Q: What does BEEF-vdW + harmonic transition-state theory on rescaled rev-vdW-DF2 geometries and vibrations give for inward diffusion of O at the Si-terminated ZrSi2(021) surface (axes c < a < b, the most weakly bound atom of an adsorbed layer of 4.9 O atoms/nm² (3 per cell), with the others left on the surface, from its most stable site up to 2.58 Å deep to that 2.58 to 5.16 Å deep) (remark: not checked against measurements)?
A: The log10 of the rate constant in s⁻¹ (200 °C) is -0.1, the log10 of the rate constant in s⁻¹ (300 °C) is 2.2 and the log10 of the rate constant in s⁻¹ (400 °C) is 3.8.

Task: estimate the hybrid DFT (HSE06) result for P on Si's site with added H near the interface of SiO2 on Si0.75Ge0.25(001) strained to Si (d_int = 3.5 Å (in Si0.75Ge0.25, from interface #1)) (remark: one site in one model).
Answer: net spin moment (charge state +1) 1 μB and largest Hirshfeld spin of one atom, on P (charge state +1) 0.35 μB

Task: estimate the hybrid DFT (HSE06) result for Mg on Si's site next to Ti on Si's site in 4H-SiC [P63mc] (on the quasi-cubic site of Si and the quasi-cubic site of Si, net spin 1 μB at charge -1 and 0 μB at charge -2) (remark: such values missed their lab check).
Answer: relaxation energy (charge -1, from the geometry of charge -2) 0.33 eV, Huang Rhys factor (charge -1, from the geometry of charge -2) 4.8, effective phonon energy (charge -1, along the -1/-2 configuration coordinate) 61 meV, relaxation energy (charge -2, from the geometry of charge -1) 0.40 eV, Huang Rhys factor (charge -2, from the geometry of charge -1) 5.4 and effective phonon energy (charge -2, along the -1/-2 configuration coordinate) 68 meV

Q: What does RPBE//rev-vdW-DF2 give for the decomposition of surface-bound HCOOH to surface-bound CHOH and O on Mo(321) with 10.8 coadsorbed F atoms per nm² (slab cell with a surface area of 1.11 nm²)?
A: The reverse activation barrier from the separately adsorbed products is 0.73 eV and the energy of the transition state less that on the clean surface, both relative to the gas is 0.97 eV.

Q: What does r2SCAN ΔSCF on HSE06 geometries give for an Al atom (bonded to 4 O at 1.74 to 1.89 Å; 2.6 Å from the defect's centre; 2.2 Å into the amorphous Al2O3 from the interface) at interstitial O (charge 0; 1.4 Å into the amorphous Al2O3 from the interface) in a stack of a-Al2O3 on a-InGaZn4O7 (remark: atoms' shifts narrowly missed their lab check; one small model of the interface; includes a wider rearrangement of the stack; atoms move off their sites; the frozen core made Al's shifts 12% off in test molecules)?
A: The core-level Al 2p binding-energy shift (relative to the same atom without the defect) is -0.01 eV.

Q: What does B3LYP-D4/C-PCM give for the second transition state in the aqueous cleavage of the Si-H bond of SiF3-H by HF with H3O⁺ (3 further explicit waters, etchant at 1 mol/L, its parts already together, associative path; at this point: Si-H breaks and H transfer)?
A: The Si-H distance (bond to the leaving group) is 1.637 Å and the magnitude of the imaginary frequency is 569 cm-1.

Task: estimate the RPBE//rev-vdW-DF2 result for dissociation of adsorbed BH2OC(CH3)(CHC(CH3)(O)) into adsorbed BHOC(CH3)(CHC(CH3)(O)) and an adsorbed H atom on the (100) surface of Rh.
Answer: energy of the transition state relative to the gas-phase reactant 0.19 eV

Task: estimate the PBEsol + transition-state theory with r2SCAN vibrations result for Lu_i in LuSi [No. 63] (remark: the same calculation in r2SCAN missed its lab check on diffusion in compounds; its lowest form is Lu on Si's site plus Si interstitial).
Answer: log10 of the defect's own diffusion coefficient in cm²/s at 300 °C (along a) -11.4

Q: What does HSE06 ΔSCF on r2SCAN+rVV10 geometries give for an O atom (in C4H12NO3Si; bonded to 2 O; accepting an H bond from O) of the adsorbed product of the step O-SiH2(NEt2)* + O3 → O-SiH2(NEtCHMe-OOOH)* (earlier: SiH2(NEt2)2 binds at O-H and loses NEt2 as HNEt2) on hydroxylated α-cristobalite SiO2(101) (single silanols, 4.9 OH/nm²) (0.61 nm⁻² coverage) (remark: its lab check passed, but had no case like this; the product may have lower forms; less sure, as electrons probably drifted into a level that the hole pulls down)?
A: The core-level O 1s binding energy (from the vacuum level of the adsorbate-free surface, calibrated to one measured line) is 540.84 eV and the core-level O 1s binding-energy shift (relative to the substrate's own line) is 2.89 eV.

Task: estimate the r2SCAN on HSE06 geometries result for Rh_Ti in tetragonal SrTiO3 (charge 0, spin 1/2, about C1 symmetry, nucleus: O with 1 Rh at 1.94 Å, 1 Ti at 2.01 Å and 2 Sr at 2.64 to 2.66 Å, 1.94 Å from the atom with the most spin) (remark: some of the distortion may be the host's own).
Answer: quadrupole coupling eQVzz/h of ¹⁷O -5.23 MHz and net spin on the atom (in its Voronoi cell) 0.098 electrons

Q: What does DFT (r2SCAN) give for lithium diffusing interstitially in NiSi2 [No. 225]?
A: The Bader charge of Li (in the lowest state) is 0.84 e, the magnetic moment of Li (in the lowest state) is 0 μB, the relaxation volume (in the lowest state) is 8.3 Å³, the shortest Li-Si distance (in the lowest state) is 2.42 Å and the shortest Li-Ni distance (in the lowest state) is 2.68 Å.

Task: estimate the optB86b-vdW on r2SCAN geometries result for La on Al's site in ScAl [Pm-3m] (rich limits set by the pure elements or spontaneous vacancies, ignoring other compounds) (remark: not checked against measurements; may not be converged with the cell's size).
Answer: solution energy (Sc-rich, La from bulk La) 1.66 eV and solution energy (Al-rich, La from bulk La) 2.61 eV